| Crystal | Symmetry | System | Theory | ρ_calc [g/cm^3] | Cohesion energy [eV per atom] | Density of states at the Fermi level [per eV per atom] |
|---|---|---|---|---|---|---|
| NaY4S5 | Immm | no spin | r²SCAN | 4.20 | 5.45 | 0.304 |